Simulation summary

nickel monosilicide (NiSi), slab cut parallel to the (100) plane, roughly 8 angstroms thick by PBE -> work function 4.8 eV
Si3CGe2 [P3m1], neutral V_C defect (4-fold site), supercell size: 36 atoms, reference: pure elements by rev-vdW-DF2 (remark: doubtful: it includes the strain energy of another functional's geometry) -> defect formation energy -2.2 eV
iridium ditelluride (IrTe2) [C2/m], (110) facet, 9.3 Å thick film by PBE -> mean nearest-neighbor separation 2.584 Å, slab thickness between the outermost nuclei 8.660 Å, closest atom–atom distance 2.506 Å
GaAl2Sb3 [P3m1], neutral Sb-on-Al antisite (site 4 of 4), 36-atom cell by PBEsol -> net spin magnetization integrated over the cell 0.058 μB, max. atomic spin moment ms 0.006 μB
Ge5SiN8 [I-4] by MACE-MPA-0 (machine-learned potential) -> elastic modulus C44 129.9 GPa, polycrystalline Poisson's ratio ν (Hill average) 0.282, Vickers hardness (empirical model) 14.40 GPa
Zr2GeSiO8 [I-4], Hf substituting for Zr (site 2 of 2), 1 in 4 by HSE06@PBE -> calculated widest band gap in the vicinity of the Fermi level 6.394 eV, calculated energy of the lowest unoccupied state relative to the highest occupied state 6.394 eV
indium(III) antimonide-I(110) surface, 13.8 Å thick film by LAK -> calculated smallest direct gap 0.879 eV [expt.: bulk InSb (cubic, F-43m): band gap = 0.18 eV (300 K)]
WTaO4(010) surface [Cmmm], 14.1 Å thick film by r2SCAN -> work function 4.9 eV